DFT results

1. wurtzite AlN, interstitial H atom neighboring an interstitial H atom, charge -1, spin 1/2, about C3v symmetry, nucleus: Al with 4 N at 1.87 to 1.90 Å, 3.67 Å from the atom with the most spin, mean of 3 alike: HSE06 hybrid DFT (remark: this charge is never the stable one) ²⁷Al C$_Q$ -1.31 MHz, asymmetry parameter η 0.07, Voronoi spin population of the atom 0.003 electrons, d-orbital spin population in the atom's PAW sphere 0.001 electrons
2. theta-Al$_2$O$_3$, Al-site vacancy, charge +1, spin 1, on the Al site with 4 O at a mean 1.77 Å, about C1 symmetry, nucleus: Al with 5 O at 1.79 to 1.95 Å, part of the defect, 3.49 Å from the atom with the most spin: DD-PBE0 on HSE06 geometries (remark: the state is in doubt) ²⁷Al C$_Q$ -8.92 MHz, Voronoi spin population of the atom -0.002 electrons